crystal	symmetry	method	result
LaMgSi3	Cmcm	DFT (r2SCAN)	mean Bader basin volume V_Bader of La 22.1 Å3; mean Bader basin volume V_Bader of Mg 6.9 Å3; mean Bader basin volume V_Bader of Si 24.7 Å3
La3CoSi3	P-1	DFT (r2SCAN)	mean Bader basin volume V_Bader of La 24.7 Å3; mean Bader basin volume V_Bader of Co 16.6 Å3; mean Bader basin volume V_Bader of Si 24.0 Å3
LaIr4Ga intermetallic	P6/mmm, hexagonal	DFT (r2SCAN)	mean Bader basin volume V_Bader of La 19.7 Å3; mean Bader basin volume V_Bader of Ir 18.7 Å3; mean Bader basin volume V_Bader of Ga 11.9 Å3
AgBSe2	P21, monoclinic	DFT (r2SCAN)	mean Bader basin volume V_Bader of Ag 21.7 Å3; mean Bader basin volume V_Bader of B 8.7 Å3; mean Bader basin volume V_Bader of Se 30.1 Å3